First-principles data

K$_{3}$CrH$_{6}$ [Fm$\bar{3}$m], (110) face, 8.9 Å thick layer by HSE06 -> IP 5.21 eV
NbCo$_{2}$Ni [R$\bar{3}$m] by PBEsol -> formation energy from the elements -0.27 eV/atom